{"formula": "Li5CdO3", "sg": "P2/m", "xc": "a calculation of effective masses (r2SCAN on HSE06's structure, without spin-orbit coupling)", "average effective mass of the heavier carrier (r2SCAN) [m₀]": 1.09}